DFT results

methyl-terminated amorphous SiO₂ with residual OH (2.8 Si-CH₃ and 1.4 OH per nm²), a model of SiOCH, MoOCl4 adsorbed, A = 1.45 nm², P = 10 Pa by transition-state theory on HSE06-D3(BJ)//r²SCAN+rVV10 (remark: not checked against measurements; one patch of a glass that a learned potential made; the slab may have a lower form) => log₁₀ of the equilibrium fractional surface coverage of the undissociated molecule at 250 °C, reactions excluded -5.7